Q: What does TASK on r²SCAN geometries give for InGaZnO4 (R3m) with Ti on 25% of the Zn sites (3.1×10²¹ cm⁻³) (crystal with Ga and Zn in separate layers, periodic array of neutral dopants, at the undoped r2SCAN lattice, site symmetry m, no spin-orbit coupling) (remark: not checked against measurements; another form is close in energy, and other methods may prefer it; the band is ill-defined, so it's taken as rigid; dopant states pin the Fermi level, so the carrier count is an estimate)?
A: The Fermi level above the conduction band edge is 1.774 eV.

Task: estimate the HSE06 on r²SCAN geometries result for In2O3 (Ia-3) with I on 2.08% of the O sites (9.5×10²⁰ cm⁻³) (periodic array of neutral dopants, at the undoped r2SCAN lattice, no spin-orbit coupling) (remark: not checked against measurements).
Answer: Fermi level above the conduction band edge 1.213 eV

Q: What does r²SCAN give for O-substituted 3C-SiC (F-43m) at a doping level of 1.5×10²¹ atoms/cm³ (3.12% of C lattice positions) (without spin-orbit coupling, r2SCAN cell size and shape kept as before doping, periodically spaced neutral dopants, local point group 3m) (remark: not checked against measurements; another form is close in energy, and other methods may prefer it)?
A: The Fermi level above the conduction band edge (undoped host with as many electrons in jellium) is 0.963 eV.

Q: What does LAK on r²SCAN+rVV10 geometries give for Br-doped HfS2 (P3̅m1), 2.08% Br_S, 6.2×10²⁰ cm⁻³ (layered bulk, neutral dopants in a periodic supercell, undoped r2SCAN+rVV10 lattice parameters, without SOC) (remark: not checked against measurements)?
A: The Fermi level above the conduction band edge (undoped host with as many electrons in jellium) is 0.108 eV.

Task: estimate the r²SCAN result for Sn-substituted AlP (F-43m, Al-site dopant fraction 6.25%, dopant concentration 1.5×10²¹ cm⁻³) (neutral dopants arranged periodically, fixed undoped r2SCAN cell, without spin-orbit interaction) (remark: not checked against measurements; the Fermi level is uncertain).
Answer: Fermi level above the conduction band edge 0.461 eV